First-principles data

- Ba(110) in contact with C(111) (diamond structure): r2SCAN+rVV10 with HSE06 band edges electron barrier height 3.39 eV
- NiSi2/Si(110) metal-semiconductor junction, with S segregation: r²SCAN interfacial energy σ 0.75 J/m²
- AgI(110) on a LaInO3(100) substrate: r2SCAN+rVV10 work of separation per unit area 0.53 J/m², minimum distance across the interface d_min 2.09 Å, interfacial dipole 0.82 eV
- amorphous Hf0.7Lu0.3O1.85/ML MoSe2 heterojunction: r2SCAN with hybrid band edges (remark: a learned potential made the glass; this method failed its lab check) Ec(Hf0.7Lu0.3O1.85) - Ec(MoSe2) 2.20 eV, Ev(MoSe2) - Ev(Hf0.7Lu0.3O1.85) 2.101 eV
- Ru2B3(10-12) on a ScAlN2(010) [wurtzite (10-10)] substrate: r2SCAN+rVV10 minimum distance across the interface d_min 1.39 Å, interfacial dipole 2.72 eV
- Cu2ZnGeS4(001) on an InGaN2(010) [wurtzite (10-10)] substrate: r2SCAN+rVV10 work of separation per unit area 1.18 J/m², minimum distance across the interface d_min 1.92 Å, interfacial dipole -0.02 eV
- MgSe(100) on a SnO2(100) substrate: r2SCAN+rVV10 work of separation per unit area 0.60 J/m², minimum distance across the interface d_min 2.00 Å, interfacial dipole -0.87 eV
- Tm/AlP(110) metal-semiconductor junction: r2SCAN with HSE06 band edges (remark: this method failed a lab check: a barrier's change between two contacts on one III–V crystal; this method failed a lab check: a barrier's change between two nitrides or other such compounds on Si or Ge; 4f levels left out) electron barrier height 0.34 eV, hole barrier height 1.91 eV
- Mo3P/Ge(110) metal-semiconductor junction: r²SCAN interfacial energy σ 1.11 J/m²
- Cr(100) on a BaCl2(100) substrate: r2SCAN+rVV10 (remark: this method failed a lab check: work of separation) work of separation per unit area 0.71 J/m²
- Mo(110) in contact with In2O3(110) (bixbyite structure): r2SCAN+rVV10 with HSE06 band edges electron barrier height -0.49 eV
- Fm-3m LaBi(100) on I-4 Cu2ZnSnS4(100): r2SCAN+rVV10 minimum distance across the interface d_min 2.67 Å, interfacial dipole -0.84 eV
- interface between crystalline W3AlC4 and amorphous HfSiO4, interfacial oxygen 4.5 nm⁻²: r²SCAN (remark: a learned potential made the glass; this method failed its lab check) effective work function 4.622 eV
- P21/m ZrSe3(101) on I-42d CdGeAs2(100): r2SCAN+rVV10 work of separation per unit area 0.40 J/m², minimum distance across the interface d_min 2.43 Å, interfacial dipole 0.16 eV
- Pt3Ga/diamond(001) metal-semiconductor junction: r2SCAN with HSE06 band edges (remark: this method failed its lab check) electron barrier height 4.79 eV, hole barrier height 0.51 eV
- ErH2/6H-SiC(000-1) metal-semiconductor junction: r²SCAN interfacial energy σ 1.61 J/m²
- Nb2O5(100) deposited on Sr4P2O(101): r2SCAN+rVV10 with HSE06 band edges Ev(Nb2O5) - Ev(Sr4P2O) -3.34 eV, Ec(Nb2O5) - Ec(Sr4P2O) -1.14 eV
- film of Ag(110) on TiS3(001): r2SCAN+rVV10 with HSE06 band edges (remark: this method failed a lab check: a barrier's change between two metals on one substrate) electron barrier height 0.27 eV, hole barrier height 0.82 eV
- AlP(110) on a SiC2N4(110) substrate: r2SCAN+rVV10 work of separation per unit area 0.45 J/m², minimum distance across the interface d_min 1.86 Å, interfacial dipole 0.63 eV
- TiSb/AlGaN2(0001) metal-semiconductor junction: r²SCAN interfacial energy σ 0.27 J/m²
- R-3m Bi(01-12) on C2/c BiVO4(11-1): r2SCAN+rVV10 minimum distance across the interface d_min 2.85 Å, interfacial dipole -0.12 eV
- I4/mmm In(101) on Cmcm YBO3(100): r2SCAN+rVV10 with HSE06 band edges (remark: this method failed a lab check: a barrier's change between two metals on one substrate) electron barrier height 2.86 eV, hole barrier height 4.25 eV
- Pd5In3/InAlP2(001) metal-semiconductor junction: r²SCAN interfacial energy σ 0.83 J/m²
- CaZnF4(101) on a WS2(0001) substrate: r2SCAN+rVV10 work of separation per unit area 0.32 J/m², minimum distance across the interface d_min 2.75 Å, interfacial dipole 0.31 eV